C4MnNS5 (#15), external pressure of 2 GPa by r2SCAN+rVV10 (remark: doubtful) => electron effective mass 1.76 m_e
MgCd3SSe3 (P3m1), -3% biaxial strain in the (0001) plane by r2SCAN meta-GGA => electron effective mass 0.15 m_e
C2As2F12N2Te4 (P21/c), at 0.5 GPa by rVV10 => electron effective mass 1.65 m_e
Ge3H10Cl2N2O4 (#2) by DFT-LDA => electron effective mass 1.06 m_e
C6H3I3 (P212121), at 6 GPa by r2SCAN meta-GGA => electron effective mass 0.99 m_e
MnGe4Te5 (#79) by HISS (remark: not the ground state) => electron effective mass 0.18 m_e
Ag2BaSiO3Se (#35) by r2SCAN meta-GGA => electron effective mass 0.35 m_e
AlCs2H5 (#123) by optB88-vdW => electron effective mass 0.64 m_e